Formula  Case  Theory  Remark  Result
AlFI<sub>3</sub>* → AlFI<sub>2</sub>* + I* on D0₂₃-ZrAl<sub>3</sub>(110), Al-terminated  -  rev-vdW-DF2  this method puts whole depositions too far uphill  ΔE of reaction with adsorbates at infinite separation -1.24 eV
SiO<sub>2</sub>(101) (α-cristobalite, 4.9 single silanols/nm²)  reaction O-W(NtBu)2(NMe2)* → O-WH(NtBu)2* + MeN=CH2 (β-hydride elimination; following O-H* + W(NtBu)2(NMe2)2 → O-W(NtBu)2(NMe2)* + HNMe2; the grafted W is bonded to one O of the surface), computational cell spanning 1.63 nm^2  r2SCAN+rVV10  not checked against measurements  E(separated products) − E(initial state) 2.23 eV; reaction energy to the bound products, pre-desorption 1.67 eV; desorption energy E<sub>des</sub> of the gaseous product 0.55 eV